DFT results

When tricarbonyl(trimethylenemethane)ruthenium adsorbed on a full inhibitor layer of pivalic acid (bound by tBuCOOH + OH* → C5H9O2* + H2O; 2.8 per nm²), less one molecule per cell, on amorphous SiO2 with 4.1 OH per nm² (1.45 nm² cell, gas at 10 Pa) is calculated with transition-state theory on HSE06-D3(BJ)//r2SCAN+rVV10 (remark: not checked against measurements; one patch of a glass that a learned potential made; the slab has a lower form; with estimated vibrations), the base-10 logarithm of the equilibrium fractional coverage of the intact adsorbate at 250 °C, without reactions is -7.2.
We ran transition-state theory on optB88-vdW//r2SCAN+rVV10 on ethanethiol adsorbed on clean TiN (100) facet (1.16 nm² supercell, gas pressure 10 Pa) (remark: not checked against measurements) and found that its base-10 logarithm of the equilibrium fractional coverage of the intact adsorbate at 250 °C, without reactions is -4.8.
When HfCl4 adsorbed on a full inhibitor layer of benzoic acid (bound by PhCOOH + NH2* → C7H5O2* + NH3; 4.3 per nm²) on amorphous Si3N4 with surface densities of 4.3 NH2 and 4.3 NH per nm² (1.16 nm² supercell, gas pressure 10 Pa) is calculated with transition-state theory on rev-vdW-DF2//r2SCAN+rVV10 (remark: not checked against measurements; one patch of a glass that a learned potential made; the slab has a lower form; with estimated vibrations), the base-10 logarithm of the equilibrium fractional coverage of the intact adsorbate at 250 °C, without reactions is -10.2.
We ran transition-state theory on optB88-vdW//r2SCAN+rVV10 on bis(acetylacetonato)dioxomolybdenum adsorbed on a full inhibitor layer of aniline (bound by aniline → C6H6N* + ½ H2; 2.0 per nm²), less one molecule per cell, on bare W(110) surface (1.48 nm² supercell, gas pressure 10 Pa) (remark: not checked against measurements; with estimated vibrations) and found that its base-10 logarithm of the equilibrium fractional coverage of the intact adsorbate at 250 °C, without reactions is 0.0.
We ran transition-state theory on ωB97M-V//r2SCAN+rVV10 on butanal adsorbed on amorphous Al2O3 with 7.2 OH/nm² (1.11 nm² supercell, gas pressure 10 Pa) (remark: not checked against measurements; includes a surface proton's move; one patch of a glass that a learned potential made; the slab has a lower form) and found that its base-10 logarithm of the equilibrium fractional coverage of the intact adsorbate at 250 °C, without reactions is -3.1.
We ran transition-state theory on r2SCAN+rVV10 on methoxo(methyl)bis(methylcyclopentadienyl)hafnium adsorbed on a full inhibitor layer of acetic acid (bound by AcOH → C2H3O2* + ½ H2; 7.6 per nm²) on bare Ru(0001) surface (1.57 nm² supercell, gas pressure 10 Pa) (remark: not checked against measurements; with estimated vibrations) and found that its base-10 logarithm of the equilibrium fractional coverage of the intact adsorbate at 250 °C, without reactions is -9.9.
We ran transition-state theory on optB88-vdW//r2SCAN+rVV10 on H2 adsorbed on a full inhibitor layer of acetylacetone (enol) (bound by Hacac → C5H7O2* + ½ H2; 3.3 per nm²) on bare Mo(110) surface (1.54 nm² supercell, gas pressure 10 Pa) (remark: r2SCAN+rVV10 missed its lab check on layers' densities and losses) and found that its base-10 logarithm of the equilibrium fractional coverage of the intact adsorbate at 250 °C, without reactions is -6.7.
We ran transition-state theory on HSE06-D3(BJ)//r2SCAN+rVV10 on MoCl5 adsorbed on a full inhibitor layer of 3-hexyne (bound by hexyne + H* → C6H11*; 2.5 per nm²), less one molecule per cell, on amorphous HfO2 with 6.7 OH/nm² (1.19 nm² supercell, gas pressure 10 Pa) (remark: not checked against measurements; one patch of a glass that a learned potential made; with estimated vibrations) and found that its base-10 logarithm of the equilibrium fractional coverage of the intact adsorbate at 400 °C, without reactions is 0.0.